First-principles data

Calculations on Be on Al's site next to Ge on Al's site in wurtzite AlN (P63mc) (charge -1, spin 1/2, about Cs symmetry, nucleus: Al with 4 N at 1.89 to 1.91 Å, 2.94 Å from the atom with the most spin, mean of 2 alike, the lower in isotropic coupling's size of 2 such) with hybrid DFT (HSE06) (remark: this charge is never the stable one; the isotropic part lacks core polarization) yield a ²⁷Al Fermi contact coupling A_iso of -8.32 MHz and a ²⁷Al dipolar hyperfine coupling b (A_∥ = a_iso + 2b) of 0.32 MHz.